Q: What does PBEsol give for Al2Np (P6/mmm)?
A: The bulk modulus is 87 GPa.

Task: estimate the SevenNet-l3i5 (machine-learned potential) result for AlInPt (P4/mmm) (2 + 2 superlattice).
Answer: bulk modulus 107 GPa

Task: estimate the SevenNet-0 (machine-learned potential) result for Bi4CuFe3Te4 (Pm) (remark: not the ground state; doubtful: it relaxed to a cell whose proportions differ from the given one's by over 8%).
Answer: bulk modulus 24 GPa

Q: What does PET-OMat-S (machine-learned potential) give for AlCo2YZr (Imm2)?
A: The bulk modulus is 114 GPa.